{"compound": "4H-CSi", "system": "C–F defect pair (CSi–FC), 4H polytype, charge +2, spin 1/2, on the hexagonal site of Si and the quasi-cubic site of C, about Cs symmetry, nucleus: C with 3 C at 1.56 to 1.57 Å, part of the defect and with the most spin", "method": "HSE06 hybrid DFT", "smallest-magnitude principal value of the ¹³C hyperfine tensor [MHz]": 43.4, "¹³C hyperfine principal value A2 (intermediate in magnitude) [MHz]": 43.5, "¹³C hyperfine tensor eigenvalue with the largest absolute value [MHz]": 218, "core spin-polarisation contribution to the ¹³C Fermi contact term [MHz]": -70.2}
{"compound": "C", "space_group": "Fd-3m", "system": "W on C's site, charge -1, spin 1/2, about D2d symmetry, nucleus: C with 4 C at 1.52 to 1.54 Å, 5.06 Å from the atom with the most spin, mean of 4 alike", "method": "HSE06 hybrid DFT", "smallest-magnitude principal value of the ¹³C hyperfine tensor [MHz]": 3.21, "¹³C hyperfine principal value A2 (intermediate in magnitude) [MHz]": 3.22, "¹³C hyperfine tensor eigenvalue with the largest absolute value [MHz]": 3.66, "core spin-polarisation contribution to the ¹³C Fermi contact term [MHz]": 0.05}